First-principles data

| Formula | Symmetry | Method | Permittivity at 633 nm (ε1) | Permittivity at 633 nm (ε2) |
|---|---|---|---|---|
| monoclinic Sc2Ni5B4 | C2 | r2SCAN | -2.1 | 21 |
| tetragonal La2CoCuC | P4/mmm | r2SCAN | -0.77 | 18 |